Computed values

cubic Y<sub>2</sub>O<sub>3</sub>, Y-site Ca, charge 0, spin 1/2, on the Y site with 6 O at a mean 2.28 Å, about C1 symmetry, nucleus: O with 4 Y at 2.25 to 2.33 Å, 2.84 Å from the atom with the most spin by PBEsol on HSE06 geometries (remark: a lower, rearranged state exists; the sign means little, as η is near 1) -> C<sub>Q</sub>(¹⁷O) 1.02 MHz
HfZrO4 (Pc), N on O's site next to Ti on Hf's site, polar orthorhombic phase, Hf and Zr in alternate (001) planes, charge 0, spin 1/2, on the O site with 2 Hf and 1 Zr at a mean 2.11 Å, about C1 symmetry, nucleus: O with 1 Hf at 2.05 Å, 1 Ti at 2.07 Å and 1 Zr at 2.16 Å, 2.62 Å from the atom with the most spin by HSE (remark: this charge is never the stable one; the sign means little, as η is near 1) -> C<sub>Q</sub>(¹⁷O) 1.73 MHz, nuclear quadrupole coupling asymmetry η 0.93
alpha-quartz SiO2 (P3221), Tc on Si's site, charge 0, spin 1/2, about C2 symmetry, nucleus: O with 2 Si at 1.61 to 1.62 Å, 3.44 Å from the atom with the most spin, mean of 2 alike by r2SCAN on HSE06 geometries (remark: the ground state is unsure) -> C<sub>Q</sub>(¹⁷O) -5.10 MHz, local spin population from Voronoi analysis 0.000 electrons
monoclinic HfO<sub>2</sub>, Hf-site Rh, charge +2, spin 3/2, about C1 symmetry, nucleus: O with 3 Hf at 2.05 to 2.12 Å, 5.18 Å from the atom with the most spin by PBEsol on HSE06 geometries (remark: a lower, rearranged state exists; the sign means little, as η is near 1) -> C<sub>Q</sub>(¹⁷O) -0.82 MHz
corundum (Al<sub>2</sub>O<sub>3</sub>), pair made of Al-site C and Al-site Mg, charge -1, spin 1/2, about C1 symmetry, nucleus: O with 1 C at 1.40 Å and 3 Al at 1.93 to 2.23 Å, 1.4 Å from the atom with the most spin by r2SCAN on HSE06 geometries -> C<sub>Q</sub>(¹⁷O) -9.41 MHz, local spin population from Voronoi analysis 0.058 electrons
HfSiO<sub>4</sub> (I4<sub>1</sub>/amd), pair made of Hf-site Ti and a Si monovacancy, charge -3, spin 1/2, about Cs symmetry, nucleus: O with 2 Hf at 2.05 to 2.12 Å and 1 O at 2.21 Å, with the most spin by r2SCAN on HSE06 geometries -> C<sub>Q</sub>(¹⁷O) -14.0 MHz, local spin population from Voronoi analysis 0.838 electrons
monoclinic ZrO<sub>2</sub>, pair made of O-site Cl and O-site F, charge +1, spin 1/2, on the O site with 3 Zr at a mean 2.09 Å and the O site with 3 Zr at a mean 2.09 Å, about C1 symmetry, nucleus: O with 4 Zr at 2.14 to 2.27 Å, 2.17 Å from the atom with the most spin by r2SCAN on HSE06 geometries -> C<sub>Q</sub>(¹⁷O) -0.78 MHz, local spin population from Voronoi analysis 0.033 electrons
β-Ga<sub>2</sub>O<sub>3</sub>, pair made of O-site N and the Ga self-interstitial, charge +1, spin 1/2, on the O site with 3 Ga at a mean 1.87 Å, about Cs symmetry, nucleus: O with 3 Ga at 1.83 to 1.85 Å, 1.85 Å from the atom with the most spin by r2SCAN on HSE06 geometries (remark: this charge is never the stable one) -> C<sub>Q</sub>(¹⁷O) 5.65 MHz, local spin population from Voronoi analysis 0.062 electrons
wurtzite ZnO (P63mc), Li on Zn's site next to Li on Zn's site, charge -1, spin 1/2, about C1 symmetry, nucleus: O with 3 Zn at 1.93 to 1.94 Å and 1 Li at 1.95 Å, 3.0 Å from the atom with the most spin by r2SCAN on HSE06 geometries -> C<sub>Q</sub>(¹⁷O) 2.29 MHz, local spin population from Voronoi analysis 0.056 electrons
hexagonal La2O3 (P-3m1), Ge on La's site next to Ge on La's site, charge -1, spin 1/2, about C1 symmetry, nucleus: O with 1 Ge at 1.82 Å and 3 La at 2.55 to 2.63 Å, 1.82 Å from the atom with the most spin by r2SCAN on HSE06 geometries (remark: this charge is never the stable one) -> C<sub>Q</sub>(¹⁷O) -4.80 MHz, local spin population from Voronoi analysis 0.093 electrons
rutile SnO2 (P42/mnm), In on Sn's site next to In on Sn's site, charge +1, spin 3/2, about C1 symmetry, nucleus: O with 1 Sn at 2.13 Å and 2 In at 2.22 to 2.29 Å, with the most spin by r2SCAN on HSE06 geometries (remark: a lower, rearranged state exists; a state with opposed spins is lower; the ground state is unsure) -> C<sub>Q</sub>(¹⁷O) -12.5 MHz, local spin population from Voronoi analysis 0.850 electrons